Computed values

## tetragonal silver indium diselenide, substitutional Si impurity at the Ag site (Si_Ag), substituted fraction x = 1/10
PET-OMat-S (machine-learned potential) results
substitution energy: 1.7 eV